Computed values

Calculations on ZrCr2SiC4 (P3m1, No. 156) with DFT-PBEsol yield an electronic density of states near the Fermi level (within about 0.2 eV) of 0.497 states/eV per atom.
With DFT-HSE06, we obtain for Ni3Cu2 (R-3m, No. 166) an electronic density of states near the Fermi level (within about 0.2 eV) of 0.263 states/eV per atom, a spin polarization near EF of -18.19 % and a maximum atom-resolved spin moment of 1.030 Bohr magnetons.